DFT results

a-InGaZnO4 obtained at a quenching rate of 270 K ps⁻¹, H atom (of a hydroxyl; nearest O at 1.030 and 1.47 Å; its O has Zn at 1.98 Å (which has 4 O), Zn at 1.99 Å (5 O), In at 2.13 Å (5 O)) at interstitial H (charge +1; as a hydroxyl; nearest metals Zn at 2.4 Å, Zn at 2.5 Å, Zn at 2.6 Å, Ga at 2.6 Å and In at 2.6 Å) by LAK on r²SCAN geometries (remark: such values missed their lab check, which had only other elements; a learned potential made the glass) => ²H quadrupolar coupling constant (C_Q) 0.124 MHz, η (EFG) 0.10